{"compound": "O_i near the SiO₂/4H-SiC interface on the polar c-plane faces", "system": "0.7 Å into the amorphous SiO2 from interface 1, the Si face, (0001), of 4H-SiC against SiO2, bonded to 1 C + 1 Si at charge +2, bonded to 1 Si at charge -2", "method": "HSE06", "remark": "one site in one model; this method missed its lab check", "effective correlation energy U_eff at charge state +1 [eV]": -0.22, "effective correlation energy U_eff at charge state 0 [eV]": 3.48, "effective correlation energy U_eff at charge state -1 [eV]": -0.65}